Calculated properties

[SCAN] Pt1 S1 Te1 (P3m1): density of states N(E) averaged over approximately E_F ± 0.4 eV = 0.221 states/eV per atom